First-principles data

Calculations on the (110) surface plane of B1 K3 P2 (space group C2/c) (P termination above K, from the bulk band edges) with HSE06 hybrid DFT yield an electron affinity (EA) of 1.59 eV.